Computed values

| formula | space group | case | method | calculated band gap [eV] |
|---|---|---|---|---|
| InAl4AsPSb3 | P1 | P1 order with 60% unlike pairs | RS-DDH | 1.19 |
| LaNiGa3 | I4mm | - | DFT-LDA | 0.00 |
| Zr2Te | Cmcm | - | HSE06 hybrid DFT | 0.00 |
| Al4Ni2PtW | R3m | +2.25% [11-20] uniaxial strain | DFT-LDA | 0.00 |
| ZnCdMg2S4 | Cm | - | ωB97X | 7.88 |
| Hg2Pb4S5Se | P3m1 | lattice parameters set to Cd4Hg2S5Se values | DFT (PBEsol) | 0.00 |
| Pt2SnZrSe8 | P1 | (001) biaxial strain, ε = +2% | DFT-LDA | 0.47 |
| C8H6Br4 | P-1 | at p = 6 GPa | DD-RSH-CAM+SOC | 4.66 |
| SnSi2 | Imma | - | optB86b-vdW | 0.00 |
| Ga4Co4Fe4NbTa3 | P-43m | biaxially strained by +3% in the (111) plane, cell otherwise fixed | r2SCAN meta-GGA | 0.00 |
| WTa6 | I4/mmm | on the lattice of WMo6 | TM | 0.00 |
| C3Se8 | P-1 | at p = 1 GPa | HISS+SOC | 2.05 |